Calculated properties

Task: estimate the DFT (r2SCAN) result for brenkite (CCa2F2O3).
Answer: formation energy from the elements -3.1 eV/atom